Simulation summary

Ca3Ni2Cu2Sb4 in #164 by r²SCAN -> bare conduction-electron plasma energy Ep 3.19 eV, minimum unscreened ħω_p over polarizations 0.60 eV, energy of the lowest-lying plasmon 13.84 eV, solar energy absorption of an opaque layer 57 %, T_vis of a 10 nm film 41 %, spectral width of the hyperbolic regime 0.58 eV
Ba5Bi2OTe in P4/mmm by r²SCAN+rVV10 -> elastic modulus c11 67.9 GPa, elastic modulus c12 21.2 GPa, elastic modulus c13 17.8 GPa, elastic modulus c33 62.8 GPa, elastic modulus c44 14.9 GPa, elastic modulus c66 25.6 GPa
YCmV2O8 in I-4m2 by r²SCAN -> effective hole mass parallel to the ab plane 23 m₀, c-axis hole mass mh,c 6.1 m₀
Y6PtP2S3 in C2/m by r²SCAN -> ρλ along the worst axis 41.0 ×10⁻¹⁶ Ω m²